DFT results

Crystal & Symmetry & System & Functional & Remark & Result \\
\hline
Al5 As1 Bi2 Sb2 & R3m & - & GGA-PBEsol & - & lowest optical phonon frequency at Γ (imaginary shown as negative) 28.23 1/cm \\
Bi1 La1 Ni1 & F$\bar{4}$3m & applied [001]–[110] shear of +3.6% & HISS+SOC & - & lowest optical phonon frequency at Γ (imaginary shown as negative) 101.9 1/cm \\
NaCdP & F-43m & - & GGA-PBEsol & doubtful & lowest optical phonon frequency at Γ (imaginary shown as negative) 161.2 1/cm \\
TiAuZn2 & Fm-3m & - & HSE06 hybrid DFT & - & lowest optical phonon frequency at Γ (imaginary shown as negative) 118.4 1/cm \\
F6 Fr1 Os1 & R$\bar{3}$m & ε$_{biax}$ = +1% in the (10$\bar{1}$0) plane & r2SCAN meta-GGA & - & lowest optical phonon frequency at Γ (imaginary shown as negative) -32.96 1/cm \\
C3 O1 Zr4 & Cmmm & - & PET-OMAD-S (machine-learned potential) & - & lowest optical phonon frequency at Γ (imaginary shown as negative) 170.5 1/cm \\
N2 Zn2 Zr1 & P$\bar{3}$m1 & using the Mg$_2$ZrN$_2$ cell parameters & PET-OMAD-S (machine-learned potential) & - & lowest optical phonon frequency at Γ (imaginary shown as negative) -67.28 1/cm \\
Au1 Ge2 In1 La1 & I$\bar{4}$m2 & - & GGA-PBEsol & - & lowest optical phonon frequency at Γ (imaginary shown as negative) 55.33 1/cm; phonon-limited basal-plane resistivity at 300 K 46.35 μΩ cm; phonon resistivity ρ$_{ph}$ parallel to c at T = 300 K 24.61 μΩ cm; electron-phonon interaction constant lambda 0.687; mean free path l$_e$ of conduction electrons at 300 K 5.369 nm \\
orthorhombic antimony(III) selenide & - & - & rVV10 & - & lowest optical phonon frequency at Γ (imaginary shown as negative) 12.29 1/cm \\
Co4 Mo1 & I4/m & - & r2SCAN meta-GGA & - & lowest optical phonon frequency at Γ (imaginary shown as negative) 163.4 1/cm \\
ordered Ga$_{0.2}$Al$_{0.8}$Sb$_{0.6}$As$_{0.4}$ & R3m & - & GGA-PBEsol & - & lowest optical phonon frequency at Γ (imaginary shown as negative) 37.03 1/cm \\
Al2 Ta1 Ti1 & P2/m & - & PET-MAD-S 1.6 (machine-learned potential) & - & lowest optical phonon frequency at Γ (imaginary shown as negative) 124.4 1/cm \\